trigonal CsNpVBr$_6$ in P312 by r²SCAN+U => V quadrupolar coupling magnitude 0.417 MHz, highest nuclear quadrupole resonance frequency of vanadium 0.089 MHz, EFG V$_{zz}$ (Br) -11.7 ×10²¹ V/m², (V$_{xx}$ − V$_{yy}$)/V$_{zz}$ at the Br site 0.74, Br quadrupolar coupling magnitude 87.4 MHz, highest nuclear quadrupole resonance frequency of bromine 47.6 MHz
SrMg2Cu2 in I4/mmm by r²SCAN => Mg quadrupolar coupling magnitude 0.908 MHz, highest nuclear quadrupole resonance frequency of magnesium 0.272 MHz, EFG V$_{zz}$ (Cu) -2.57 ×10²¹ V/m², (V$_{xx}$ − V$_{yy}$)/V$_{zz}$ at the Cu site 0.00, Cu quadrupolar coupling magnitude 13.7 MHz, highest nuclear quadrupole resonance frequency of copper 6.83 MHz
tetragonal SrMg$_2$In in P4/nmm by r²SCAN => In quadrupolar coupling magnitude 60.5 MHz, highest nuclear quadrupole resonance frequency of indium 10.1 MHz
rhombohedral CaNi$_2$Si in R$\bar{3}$m by r²SCAN => Ni quadrupolar coupling magnitude 18.2 MHz, highest nuclear quadrupole resonance frequency of nickel 9.10 MHz, EFG V$_{zz}$ (Si) 6.08 ×10²¹ V/m², (V$_{xx}$ − V$_{yy}$)/V$_{zz}$ at the Si site 0.00
triclinic C$_{15}$H$_{17}$NO$_2$S in P$\bar{1}$ by r²SCAN+rVV10 => S quadrupolar coupling magnitude 6.24 MHz, highest nuclear quadrupole resonance frequency of sulfur 3.18 MHz
La2Sn5Ge in I4mm by r²SCAN => Ge quadrupolar coupling magnitude 29.8 MHz, highest nuclear quadrupole resonance frequency of germanium 4.96 MHz
trigonal In$_2$ZrF$_6$ in P$\bar{3}$m1 by r²SCAN+rVV10 => Zr quadrupolar coupling magnitude 6.05 MHz, highest nuclear quadrupole resonance frequency of zirconium 1.81 MHz, EFG V$_{zz}$ (F) 5.89 ×10²¹ V/m², (V$_{xx}$ − V$_{yy}$)/V$_{zz}$ at the F site 0.00
RbLiLa2Te4 in Cmcm by r²SCAN+rVV10 => Li quadrupolar coupling magnitude 0.049 MHz, highest nuclear quadrupole resonance frequency of lithium 0.025 MHz, EFG V$_{zz}$ (La) -1.96 ×10²¹ V/m², (V$_{xx}$ − V$_{yy}$)/V$_{zz}$ at the La site 0.94, La quadrupolar coupling magnitude 9.76 MHz, highest nuclear quadrupole resonance frequency of lanthanum 1.89 MHz